crystal	space group	functional	atomic volume [Å^3/atom]
Na3OsO5	No. 152	r2SCAN	13.0
Li2ZnSiS4	I-42m	HSE06	19.2
Cu6TaNbSe8	No. 216	r2SCAN	22.7
CsGaF4	No. 123	PBE0	16.6
Cs3Na3Se4Cl2	No. 189	r2SCAN	34.4
LaMn2TeO6	P1	r2SCAN	13.3
Tl2SrTe2	No. 166	r²SCAN+rVV10	36.0
Nd6O8(O2)	No. 12	r2SCAN	15.3